First-principles data

BEEF-vdW predicts that a neutral Ni antisite on the Pt site (Ni_Pt) in a sheet of NiO8Pt3 (36-site supercell) has an electron affinity of 6.88 eV. r2SCAN+SOC gives a Si atom occupying an Al lattice site (Si_Al) in ordered ZrIn0.5Al0.5 (P4/mmm, No. 123) (1 out of 8) a density of states within about 0.4 eV of the Fermi level of 0.608 states/eV per atom. PET-MAD-S 1.6 (machine-learned potential) predicts that the MgPdY(10-10) surface (P-62m, No. 189) (thickness t = 12.8 Å) has a surface energy of 1.21 J/m². As measured, undoped AgInS2 (chalcopyrite, I-42d) has a band gap of 1.87 eV (300 K). HSE06 predicts that an Ir atom occupying an In lattice site (Ir_In) in chalcopyrite silver indium sulfide (I-42d, No. 122) (1 out of 8) (remark: doubtful: a hybrid seldom loses a moment, so this one has probably kept a false state from its start) has a calculated widest gap near the Fermi level of 0.716 eV, a calculated gap between filled and empty levels of 0.000 eV, a net spin moment of the cell of 0.000 μB and a largest spin moment on one atom of 0.000 μB.